Simulation summary

SnPt3SSe7 in P3m1, neutral Se vacancy (site 4 of 7), 36-atom cell
functional: r²SCAN+D3(BJ)
mean outward shift of the defect site's first shell of neighbours: -0.003 Å
largest shift of a host atom: 0.101 Å

AgBi2FO3 in P21/m, V_Bi⁰ (next to 5 O), calculated in a cell of 28 atoms
functional: r²SCAN
mean outward shift of the defect site's first shell of neighbours: 0.246 Å
largest shift of a host atom: 0.431 Å

Ga4AlAsSb4 in Imm2, neutral Ga vacancy (site 1 of 4), 30-atom cell
functional: r²SCAN
mean outward shift of the defect site's first shell of neighbours: -0.158 Å
largest shift of a host atom: 0.273 Å

La4Pt3Zn in Pmm2, V_La⁰ (next to 3 Pt and 4 Zn), calculated in a cell of 32 atoms
functional: r²SCAN
mean outward shift of the defect site's first shell of neighbours: -0.040 Å
largest shift of a host atom: 0.379 Å

MgCdZn2O4 in I-42m, neutral Mg vacancy, 32-atom cell
functional: r²SCAN
mean outward shift of the defect site's first shell of neighbours: 0.227 Å
largest shift of a host atom: 0.227 Å

FeO5PZn in P-1, V_Fe⁰ (site 2 of 2), calculated in a cell of 32 atoms
functional: r²SCAN
mean outward shift of the defect site's first shell of neighbours: 0.204 Å
largest shift of a host atom: 1.042 Å

AlO6ScZn3 in R3m, V_O⁰ (site 2 of 6), calculated in a cell of 33 atoms
functional: r²SCAN
mean outward shift of the defect site's first shell of neighbours: -0.207 Å
largest shift of a host atom: 0.257 Å

S4SnV in P2/c, S_Sn⁰, calculated in a cell of 24 atoms
functional: r²SCAN+D3(BJ)
mean outward shift of the defect site's first shell of neighbours: -0.083 Å
largest shift of a host atom: 0.331 Å

C5CrTi3Zr in R3m, Zr_Cr⁰, calculated in a cell of 40 atoms
functional: r²SCAN
mean outward shift of the defect site's first shell of neighbours: 0.116 Å
largest shift of a host atom: 0.128 Å

PdPt14W in P4/mmm, Pd_Pt⁰ (site 3 of 5), calculated in a cell of 32 atoms
functional: r²SCAN
mean outward shift of the defect site's first shell of neighbours: -0.001 Å
largest shift of a host atom: 0.006 Å

Hf2N3Sr in Immm, V_Sr⁰, calculated in a cell of 30 atoms
functional: r²SCAN
mean outward shift of the defect site's first shell of neighbours: 0.122 Å
largest shift of a host atom: 0.208 Å

CrMn2Al in P4/mmm, neutral Mn-on-Cr antisite, 32-atom cell
functional: GGA-PBEsol
remark: doubtful
mean outward shift of the defect site's first shell of neighbours: 0.009 Å
largest shift of a host atom: 0.029 Å

Ga6InP7 in R3m, V_Ga⁰ (site 6 of 6), calculated in a cell of 42 atoms
functional: r²SCAN
mean outward shift of the defect site's first shell of neighbours: -0.069 Å
largest shift of a host atom: 0.097 Å

In6S2Se3 in C2/m, V_Se⁰ (6-fold site), calculated in a cell of 33 atoms
functional: r²SCAN
mean outward shift of the defect site's first shell of neighbours: -0.271 Å
largest shift of a host atom: 1.059 Å

Mo3RuFe8 in P3m1, neutral Mo vacancy (next to 12 Fe and 4 Mo), 36-atom cell
functional: r²SCAN
remark: doubtful
mean outward shift of the defect site's first shell of neighbours: -0.015 Å
largest shift of a host atom: 0.065 Å

AsIn6P2Sb3 in Pm, V_Sb⁰ (site 3 of 3), calculated in a cell of 24 atoms
functional: r²SCAN
mean outward shift of the defect site's first shell of neighbours: -0.171 Å
largest shift of a host atom: 0.672 Å

Pd2Se3 in R-3c, neutral Se-on-Pd antisite, 30-atom cell
functional: GGA-PBEsol
mean outward shift of the defect site's first shell of neighbours: 0.125 Å
largest shift of a host atom: 0.151 Å

Cu2MgO4 in Imma, V_Cu⁰ (4-fold site), calculated in a cell of 28 atoms
functional: r²SCAN
mean outward shift of the defect site's first shell of neighbours: 0.172 Å
largest shift of a host atom: 0.217 Å

Na2SVO4F3 in P-1, neutral Na vacancy (next to 2 F and 5 O), 44-atom cell
functional: r²SCAN
mean outward shift of the defect site's first shell of neighbours: 0.104 Å
largest shift of a host atom: 0.319 Å

AlPd3Sc2 in P-3m1, V_Pd⁰ (next to 1 Al, 6 Pd and 7 Sc), calculated in a cell of 48 atoms
functional: r²SCAN
mean outward shift of the defect site's first shell of neighbours: -0.017 Å
largest shift of a host atom: 0.056 Å

Pd6TaZn in P4/mmm, V_Zn⁰, calculated in a cell of 32 atoms
functional: r²SCAN
mean outward shift of the defect site's first shell of neighbours: 0.010 Å
largest shift of a host atom: 0.066 Å

C2ScTa in Pmmn, V_Sc⁰, calculated in a cell of 32 atoms
functional: r²SCAN
mean outward shift of the defect site's first shell of neighbours: 0.057 Å
largest shift of a host atom: 0.094 Å

MoTa7 in P-1, Mo_Ta⁰ (next to 8 Ta), calculated in a cell of 32 atoms
functional: r²SCAN
mean outward shift of the defect site's first shell of neighbours: -0.050 Å
largest shift of a host atom: 0.074 Å

Fe15Pd in Pm-3m, V_Fe⁰ (site 2 of 4), calculated in a cell of 32 atoms
functional: r²SCAN
mean outward shift of the defect site's first shell of neighbours: -0.101 Å
largest shift of a host atom: 0.101 Å

CdHg2Ti in P4/mmm, Hg_Ti⁰, calculated in a cell of 32 atoms
functional: r²SCAN
mean outward shift of the defect site's first shell of neighbours: 0.056 Å
largest shift of a host atom: 0.071 Å

O6Ti2Zr in C2, V_O⁰ (site 2 of 3), calculated in a cell of 36 atoms
functional: GGA-PBEsol
mean outward shift of the defect site's first shell of neighbours: -0.149 Å
largest shift of a host atom: 0.607 Å

Al3As4Ga2Sb in Imm2, V_Al⁰ (site 1 of 3), calculated in a cell of 30 atoms
functional: r²SCAN
mean outward shift of the defect site's first shell of neighbours: -0.073 Å
largest shift of a host atom: 0.127 Å

LaO6SrTi2 in Pmn21, Sr_La⁰, calculated in a cell of 40 atoms
functional: r²SCAN
remark: doubtful: the result may have an error that comes from the set-up or the analysis
mean outward shift of the defect site's first shell of neighbours: 0.063 Å

potassium tantalate in Cmmm, V_O⁰ (site 3 of 3), calculated in a cell of 30 atoms
functional: r²SCAN
mean outward shift of the defect site's first shell of neighbours: 0.079 Å
largest shift of a host atom: 0.088 Å

BrH2I3Y2 in P3m1, V_H⁰ (site 1 of 2), calculated in a cell of 32 atoms
functional: r²SCAN+D3(BJ)
mean outward shift of the defect site's first shell of neighbours: 0.063 Å
largest shift of a host atom: 0.064 Å

Se2TaTe2W in P3m1, V_Te⁰ (site 3 of 4), calculated in a cell of 36 atoms
functional: r²SCAN+rVV10
mean outward shift of the defect site's first shell of neighbours: -0.219 Å
largest shift of a host atom: 0.258 Å

Mn2Cr3AlSe8 in R-3m, neutral Mn vacancy, 28-atom cell
functional: r²SCAN
mean outward shift of the defect site's first shell of neighbours: -0.034 Å
largest shift of a host atom: 0.163 Å